Calculated properties

Task: estimate the ωB97M-V//ωB97X-D3(BJ) result for the gas-phase reaction BOCl⁻ → BO⁻ + Cl (remark: not checked against measurements).
Answer: dissociation energy at 0 K 2.71 eV